r²SCAN+rVV10 gives a free-standing (100) film of 6 cation layers cut from monoclinic (P21/c) ZrO2 (at -3% biaxial strain, bare) (remark: not checked against measurements) an average nearest-neighbour bond length in cation plane 1 counted inwards from the surface (mean of upper and lower faces) of 2.083 Å, an average nearest-neighbour bond length in cation plane 2 counted inwards from the surface (mean of upper and lower faces) of 2.124 Å and an average nearest-neighbour bond length in cation plane 3 counted inwards from the surface (mean of upper and lower faces) of 2.128 Å.
r²SCAN+rVV10 predicts that a free-standing (001) film of 6 cation layers cut from polar orthorhombic (Pca21) Hf0.5Zr0.5O2 (polar axis c, Hf and Zr in alternate planes, with 4 H2O taken up on each face per 26 Å² cell, faces named by its polarization as cut) (remark: not checked against measurements; the film left that phase as it relaxed, and what it became depends on the search) has a layer-averaged bond length for cation layer 1 (layer 1 at the positive polar face) of 2.125 Å, a layer-averaged bond length for cation layer 2 (layer 1 at the positive polar face) of 2.121 Å, a layer-averaged bond length for cation layer 3 (layer 1 at the positive polar face) of 2.118 Å, a layer-averaged bond length for cation layer 4 (layer 1 at the positive polar face) of 2.118 Å, a layer-averaged bond length for cation layer 5 (layer 1 at the positive polar face) of 2.121 Å and a layer-averaged bond length for cation layer 6 (layer 1 at the positive polar face) of 2.125 Å.
r²SCAN+rVV10 gives free-standing α-Ga2O3 in the corundum structure (R-3c, (11-20) slab, thickness = 6 cation layers) (hkl relative to a 5.0 Å × 5.0 Å × 13.4 Å cell, unpassivated) (remark: not checked against measurements) an average nearest-neighbour bond length in cation plane 1 counted inwards from the surface (mean of upper and lower faces) of 1.930 Å, an average nearest-neighbour bond length in cation plane 2 counted inwards from the surface (mean of upper and lower faces) of 1.967 Å and an average nearest-neighbour bond length in cation plane 3 counted inwards from the surface (mean of upper and lower faces) of 1.985 Å.
r²SCAN+rVV10 gives a slab model of the monoclinic HfO2 (-111) surface (P21/c, free-standing, 5 cation layers) (4 O per face in a 44 Å² surface unit cell, each replaced with 2 F) (remark: not checked against measurements) an average nearest-neighbour bond length in cation plane 1 counted inwards from the surface (mean of upper and lower faces) of 2.097 Å, an average nearest-neighbour bond length in cation plane 2 counted inwards from the surface (mean of upper and lower faces) of 2.122 Å and an average nearest-neighbour bond length in cation plane 3 counted inwards from the surface (mean of upper and lower faces) of 2.125 Å.
r²SCAN+rVV10 gives an unsupported 4-cation-layer slab model of the rutile (P42/mnm) GeO2 (110) surface (1 adsorbed NH3 per face in a 2×1 cell (36 Å²)) (remark: not checked against measurements) an average nearest-neighbour bond length in cation plane 1 counted inwards from the surface (mean of upper and lower faces) of 1.886 Å and an average nearest-neighbour bond length in cation plane 2 counted inwards from the surface (mean of upper and lower faces) of 1.887 Å.
r²SCAN+rVV10 predicts that an unsupported 10-cation-layer slab model of the rutile (P42/mnm) SnO2 (100) surface (uncovered surfaces) (remark: not checked against measurements) has an average nearest-neighbour bond length in cation plane 1 counted inwards from the surface (mean of upper and lower faces) of 2.046 Å, an average nearest-neighbour bond length in cation plane 2 counted inwards from the surface (mean of upper and lower faces) of 2.061 Å, an average nearest-neighbour bond length in cation plane 3 counted inwards from the surface (mean of upper and lower faces) of 2.062 Å, an average nearest-neighbour bond length in cation plane 4 counted inwards from the surface (mean of upper and lower faces) of 2.062 Å and an average nearest-neighbour bond length in cation plane 5 counted inwards from the surface (mean of upper and lower faces) of 2.062 Å.
r²SCAN+rVV10 predicts that free-standing TiO2(001) (α-PbO2-type parent phase, Pbcn, No. 60, thickness of 7 cation layers) (hkl relative to a 4.5 Å × 5.5 Å × 4.9 Å cell, unpassivated) (remark: not checked against measurements) has an average nearest-neighbour bond length in cation plane 1 counted inwards from the surface (mean of upper and lower faces) of 1.877 Å, an average nearest-neighbour bond length in cation plane 2 counted inwards from the surface (mean of upper and lower faces) of 1.937 Å, an average nearest-neighbour bond length in cation plane 3 counted inwards from the surface (mean of upper and lower faces) of 1.938 Å and an average nearest-neighbour bond length in cation plane 4 counted inwards from the surface (mean of upper and lower faces) of 1.942 Å.
r²SCAN+rVV10 gives free-standing α-Al2O3 in the corundum structure (R-3c, (0001) slab, thickness = 8 cation layers) (top and bottom surfaces each with 1 HCl added per 20 Å², Miller indices of the 4.8 × 4.8 × 13.0 Å cell) (remark: not checked against measurements) an average nearest-neighbour bond length in cation plane 1 counted inwards from the surface (mean of upper and lower faces) of 1.868 Å, an average nearest-neighbour bond length in cation plane 2 counted inwards from the surface (mean of upper and lower faces) of 1.898 Å, an average nearest-neighbour bond length in cation plane 3 counted inwards from the surface (mean of upper and lower faces) of 1.899 Å and an average nearest-neighbour bond length in cation plane 4 counted inwards from the surface (mean of upper and lower faces) of 1.898 Å.
r²SCAN+rVV10 gives a free-standing (111) film of 8 cation layers cut from cubic (fluorite, Fm-3m) CeO2 (bare) (remark: not checked against measurements) an average nearest-neighbour bond length in cation plane 1 counted inwards from the surface (mean of upper and lower faces) of 2.342 Å, an average nearest-neighbour bond length in cation plane 2 counted inwards from the surface (mean of upper and lower faces) of 2.348 Å, an average nearest-neighbour bond length in cation plane 3 counted inwards from the surface (mean of upper and lower faces) of 2.351 Å and an average nearest-neighbour bond length in cation plane 4 counted inwards from the surface (mean of upper and lower faces) of 2.351 Å.
r²SCAN+rVV10 predicts that an unsupported w-ZnO(0001) film (P6_3mc, 4 cation layers) (2×2 lateral supercell (A = 36 Å²), F⁻ anions added on the positive polar face and H⁺ cations on the negative one, 2 per face) (remark: not checked against measurements) has a layer-averaged bond length for cation layer 1 (layer 1 at the positive polar face) of 2.020 Å, a layer-averaged bond length for cation layer 2 (layer 1 at the positive polar face) of 1.975 Å, a layer-averaged bond length for cation layer 3 (layer 1 at the positive polar face) of 1.972 Å and a layer-averaged bond length for cation layer 4 (layer 1 at the positive polar face) of 1.956 Å.
r²SCAN+rVV10 gives an unsupported w-GaN(11-20) film (P6_3mc, 10 cation layers) (H2O coverage of 1 per 29 Å² on each side) (remark: not checked against measurements) an average nearest-neighbour bond length in cation plane 1 counted inwards from the surface (mean of upper and lower faces) of 1.894 Å, an average nearest-neighbour bond length in cation plane 2 counted inwards from the surface (mean of upper and lower faces) of 1.947 Å, an average nearest-neighbour bond length in cation plane 3 counted inwards from the surface (mean of upper and lower faces) of 1.950 Å, an average nearest-neighbour bond length in cation plane 4 counted inwards from the surface (mean of upper and lower faces) of 1.948 Å and an average nearest-neighbour bond length in cation plane 5 counted inwards from the surface (mean of upper and lower faces) of 1.948 Å.